Calculated properties

With HSE06, we obtain for potassium lanthanum sulfide (space group R-3m) an ε<sub>inf</sub> of 4.26, an index of refraction of 2.06, a birefringence δ of 0.241, a below-bandgap Fresnel reflectance of 0.121 and an electronic polarisability of 14.3 Å³ per formula unit.
With r²SCAN+rVV10 and HSE06, we obtain for CuN4H12I4 (space group C2/m) an ε<sub>inf</sub> of 4.43, an index of refraction of 2.10, a birefringence δ of 0.985, a below-bandgap Fresnel reflectance of 0.126, an electronic polarisability of 39.9 Å³ per formula unit and a largest ω<sub>LO</sub> among the polar modes of 3483 cm-1.
With r²SCAN, we obtain for ErAsTe (space group Pnma) an ε<sub>inf</sub> of 18.3, a vibrational part of the static dielectric constant of 6.75, an index of refraction of 4.27, a birefringence δ of 0.631, a below-bandgap Fresnel reflectance of 0.385 and an electronic polarisability of 15.1 Å³ per formula unit.
Calculations on Bi<sub>2</sub>GeO<sub>5</sub> (space group Cm) with HSE06 yield an ε<sub>inf</sub> of 4.27, an index of refraction of 2.07, a birefringence δ of 0.274, a below-bandgap Fresnel reflectance of 0.121 and an electronic polarisability of 16.2 Å³ per formula unit.
With r²SCAN, we obtain for Mg<sub>6</sub>Ge<sub>2</sub>Si (space group Immm) an ε<sub>inf</sub> of 12.9, a vibrational part of the static dielectric constant of 6.69, an index of refraction of 3.60, a birefringence δ of 0.004, a below-bandgap Fresnel reflectance of 0.319 and an electronic polarisability of 36.8 Å³ per formula unit.
Calculations on Ba<sub>3</sub>BiFe<sub>2</sub>O<sub>8</sub> (space group P-3m1) with r²SCAN+U and HSE06 (remark: has imaginary modes) yield an ε<sub>inf</sub> of 5.29, an index of refraction of 2.30, a birefringence δ of 0.051, a below-bandgap Fresnel reflectance of 0.155, an electronic polarisability of 32.9 Å³ per formula unit and a largest ω<sub>LO</sub> among the polar modes of 832 cm-1.
Calculations on C-type thulium disilicate with HSE06 yield an ε<sub>inf</sub> of 2.95, an index of refraction of 1.72, a birefringence δ of 0.053, a below-bandgap Fresnel reflectance of 0.070 and an electronic polarisability of 13.0 Å³ per formula unit.
With HSE06, we obtain for bismuth thiophosphate (space group Ibca) an ε<sub>inf</sub> of 7.09, an index of refraction of 2.66, a birefringence δ of 0.032, a below-bandgap Fresnel reflectance of 0.206 and an electronic polarisability of 22.9 Å³ per formula unit.
With r²SCAN, we obtain for cesium hexafluoroaurate (space group R-3) an ε<sub>inf</sub> of 2.44, a vibrational part of the static dielectric constant of 1.98, an index of refraction of 1.56, a birefringence δ of 0.015, a below-bandgap Fresnel reflectance of 0.048 and an electronic polarisability of 11.0 Å³ per formula unit.
Calculations on Sr<sub>5</sub>Ag<sub>2</sub>O<sub>8</sub> (space group I4/mmm) with HSE06 yield an ε<sub>inf</sub> of 4.25, an index of refraction of 2.06, a birefringence δ of 0.293, a below-bandgap Fresnel reflectance of 0.120 and an electronic polarisability of 27.9 Å³ per formula unit.
With r²SCAN and r²SCAN+rVV10, we obtain for Ba<sub>2</sub>HfZrS<sub>6</sub> (space group Fm-3m) (remark: has imaginary modes) an ε<sub>inf</sub> of 8.28, an index of refraction of 2.88, a birefringence δ of 0.000, a below-bandgap Fresnel reflectance of 0.235, an electronic polarisability of 42.1 Å³ per formula unit and a largest ω<sub>LO</sub> among the polar modes of 429 cm-1.
With HSE06, we obtain for LiBeBO<sub>3</sub> (space group P-1) an ε<sub>inf</sub> of 2.58, an index of refraction of 1.61, a birefringence δ of 0.083, a below-bandgap Fresnel reflectance of 0.054 and an electronic polarisability of 4.16 Å³ per formula unit.
With r²SCAN and r²SCAN+rVV10, we obtain for In<sub>4</sub>SiS<sub>4</sub> (space group Cc) an ε<sub>inf</sub> of 11.2, a vibrational part of the static dielectric constant of 24.4, an index of refraction of 3.35, a birefringence δ of 0.497, a below-bandgap Fresnel reflectance of 0.292 and an electronic polarisability of 42.1 Å³ per formula unit.
Calculations on Ba<sub>2</sub>Fe<sub>2</sub>OS<sub>2</sub>F<sub>2</sub> (space group I4/mmm) with HSE06 yield an ε<sub>inf</sub> of 4.38, an index of refraction of 2.09, a birefringence δ of 0.207, a below-bandgap Fresnel reflectance of 0.125 and an electronic polarisability of 20.5 Å³ per formula unit.
With HSE06, we obtain for Be2SnSiAs4 (space group I-4) an ε<sub>inf</sub> of 10.2, an index of refraction of 3.19, a birefringence δ of 0.051, a below-bandgap Fresnel reflectance of 0.273 and an electronic polarisability of 29.6 Å³ per formula unit.
Calculations on Mn<sub>2</sub>(HPO<sub>3</sub>)F<sub>2</sub> (space group Pnma) with r²SCAN+U and HSE06 yield an ε<sub>inf</sub> of 2.63, a vibrational part of the static dielectric constant of 4.37, an index of refraction of 1.62, a birefringence δ of 0.039, a below-bandgap Fresnel reflectance of 0.056 and an electronic polarisability of 9.01 Å³ per formula unit.
With r²SCAN+U and HSE06, we obtain for Sr<sub>2</sub>Cr<sub>2</sub>OSe<sub>2</sub>F<sub>2</sub> (space group I4/mmm) an ε<sub>inf</sub> of 4.72, a vibrational part of the static dielectric constant of 8.76, an index of refraction of 2.17, a birefringence δ of 0.224, a below-bandgap Fresnel reflectance of 0.136 and an electronic polarisability of 21.0 Å³ per formula unit.
With r²SCAN and r²SCAN+rVV10, we obtain for BaCaZnAs2 (space group Cmc21) an ε<sub>inf</sub> of 9.62, a vibrational part of the static dielectric constant of 7.83, an index of refraction of 3.10, a birefringence δ of 0.042, a below-bandgap Fresnel reflectance of 0.263 and an electronic polarisability of 23.3 Å³ per formula unit.
Calculations on TlScTe<sub>2</sub> (space group R-3m) with HSE06 yield an ε<sub>inf</sub> of 10.1, an index of refraction of 3.18, a birefringence δ of 0.145, a below-bandgap Fresnel reflectance of 0.272 and an electronic polarisability of 22.4 Å³ per formula unit.
With r²SCAN, we obtain for YBO2Se (space group Cmc21) an ε<sub>inf</sub> of 3.93, a vibrational part of the static dielectric constant of 5.43, an index of refraction of 1.98, a birefringence δ of 0.375, a below-bandgap Fresnel reflectance of 0.109 and an electronic polarisability of 11.5 Å³ per formula unit.
With HSE06, we obtain for Sr<sub>2</sub>SnSe<sub>3</sub> (space group C2/c) an ε<sub>inf</sub> of 7.09, an index of refraction of 2.66, a birefringence δ of 0.292, a below-bandgap Fresnel reflectance of 0.206 and an electronic polarisability of 28.4 Å³ per formula unit.
With HSE06, we obtain for Ga<sub>5</sub>P<sub>3</sub>Te<sub>2</sub>S (space group Pmm2) an ε<sub>inf</sub> of 8.61, an index of refraction of 2.93, a birefringence δ of 0.057, a below-bandgap Fresnel reflectance of 0.242 and an electronic polarisability of 44.5 Å³ per formula unit.
Calculations on Y<sub>2</sub>BeO<sub>4</sub> (space group Pnma) with HSE06 yield an ε<sub>inf</sub> of 3.36, an index of refraction of 1.83, a birefringence δ of 0.027, a below-bandgap Fresnel reflectance of 0.086 and an electronic polarisability of 9.55 Å³ per formula unit.
Calculations on Sr<sub>2</sub>YBiO<sub>6</sub> (space group P2<sub>1</sub>/c) with HSE06 yield an ε<sub>inf</sub> of 3.92, an index of refraction of 1.98, a birefringence δ of 0.010, a below-bandgap Fresnel reflectance of 0.108 and an electronic polarisability of 17.5 Å³ per formula unit.